DFT results

Q: What does r2SCAN meta-GGA give for EuO₆Sc₂Th (space group Pmn2₁, #31)?
A: The formation energy from the elements is -3.77 eV per atom.

Q: What does HSE06 hybrid DFT give for tetragonal CoH₅Mg₂?
A: The computed smallest direct gap is 2.61 eV.

Q: What does r2SCAN meta-GGA give for AsRhTh (space group F4̄3m, #216)?
A: The formation energy from the elements is -1.18 eV per atom.

Q: What does r2SCAN meta-GGA give for Ga₈Rh₃U₃ (space group Imm2, #44)?
A: The volume is 18.0 A^3/atom.

Q: What does DFT (PBE) give for CoNi2Be5 (space group P4/mmm)?
A: The mass density is 5.34 g cm⁻³, the signed distance to the hull of all other phases (positive above) is 10 meV per atom, the E_coh is 4.50 eV per atom and the N(EF) is 0.35 per eV per atom.

Q: What does r2SCAN meta-GGA give for Na5Sn2 (space group R-3m)?
A: The formation energy from the elements is -0.24 eV per atom.

Q: What does r2SCAN meta-GGA give for BeHfNi (space group Pnma, #62)?
A: The shear modulus is 71.5 GPa and the Young modulus is 186 GPa.

Q: What does HSE06 hybrid DFT give for LaNaO₆Ti₂ (space group R32, #155)?
A: The computed band-gap energy is 3.64 eV.

Q: What does DFT (PBE) give for CrO₂ (space group Pmmn, #59)?
A: The maximum local magnetic moment is 1.66 μB, the magnetisation μ0M is 0.63 T, the magnitude of the spin polarization at the Fermi level is 100 % and the energy gain of the FM state over the most stable alternative spin configuration is 1 meV per magnetic atom.
In the lab, CrO2 (tetragonal, P42/mnm) shows a saturation magnetisation of 0.616 T (powder, acicular recording particles).

Q: What does r2SCAN+rVV10 give for C₃NaSn (space group P3̄m1, #164)?
A: The mass density is 3.50 g cm⁻³, the signed distance to the hull of all other phases (positive above) is 36 meV per atom, the E_coh is 5.62 eV per atom and the N(EF) is 0.14 per eV per atom.

Task: estimate the r2SCAN meta-GGA result for ZnP2N4 (space group I-42d).
Answer: volume 9.7 A^3/atom

Q: What does r2SCAN+rVV10 give for CoSiW (space group F4̄3m, #216)?
A: The Co d-band centre (occupied states only) is -3.64 eV.

Task: estimate the r2SCAN meta-GGA result for HfIrPtSn (space group P6₃/mmc, #194).
Answer: formation energy from the elements -0.69 eV per atom

Q: What does r2SCAN meta-GGA give for Tc₃Th₄U₃ (space group P6₃mc, #186)?
A: The shear modulus is 25 GPa and the Young modulus is 67 GPa.

Task: estimate the r2SCAN+U+rVV10 result for Br₆PtV₂ (space group P3̄1m, #162).
Answer: formation energy from the elements -0.81 eV per atom

Task: estimate the r2SCAN meta-GGA result for Cu₂Pb₆Se₉Sn₂ (space group C2/m, #12).
Answer: computed band-gap energy 0.22 eV